First-principles data

With r2SCAN, we obtain for Li₃Hg₂Tl (P4/mmm) a position of the reflectivity dip of 550 nm and a reflectivity at the dip of 73 %. Calculations on Ba₄Ga₅ (P6₃/mmc) with r2SCAN yield a position of the reflectivity dip of 480 nm and a reflectivity at the dip of 47 %. Calculations on Ni2CuZn9 (P-1) with r2SCAN yield a position of the reflectivity dip of 660 nm and a reflectivity at the dip of 54 %. Calculations on TiPd₉Al₂ (P4/mmm) with r2SCAN yield a position of the reflectivity dip of 420 nm and a reflectivity at the dip of 58 %. With r²SCAN+U+rVV10, we obtain for Rb₂LiNiCl₆ (P3̄m1) a position of the reflectivity dip of 410 nm and a reflectivity at the dip of 6 %. With r2SCAN, we obtain for Ta2NbIn (P4/mmm) a position of the reflectivity dip of 550 nm and a reflectivity at the dip of 51 %. Calculations on Mg2PtGe (P21/m) with r2SCAN yield a position of the reflectivity dip of 520 nm and a reflectivity at the dip of 41 %. Calculations on CaPd6Sb4 (P-6m2) with r2SCAN yield a position of the reflectivity dip of 450 nm and a reflectivity at the dip of 35 %. With r2SCAN, we obtain for Mg₂PtIn (P6₃/mmc) a position of the reflectivity dip of 410 nm and a reflectivity at the dip of 42 %. Calculations on Na₃Hg₂ (P4₂/mnm) with r2SCAN yield a position of the reflectivity dip of 440 nm and a reflectivity at the dip of 37 %. With r2SCAN, we obtain for Sc₄C₂O (R3̄m) a position of the reflectivity dip of 670 nm and a reflectivity at the dip of 25 %. With r2SCAN, we obtain for CuGeP₂ (I4̄2d) a position of the reflectivity dip of 600 nm and a reflectivity at the dip of 11 %.